r2SCAN+rVV10 predicts that melt-quenched amorphous In-Ga-Zr-O (cation ratio In:Ga:Zr = 44:30:26) (remark: a learned potential made the glass) has a mass density of 5.961 g/cm^3, an elastic modulus of 117.430 GPa, an average cation coordination of 5.449, a bond length (mean) of 2.078 angstrom and a formation energy of -2.383 eV per atom.

HSE06 gives amorphous Si0.95Sc0.05OxNy (N/(N+O) = 0.08) (remark: a learned potential made the glass) a calculated band gap E_g including band-tail states of 4.436 eV.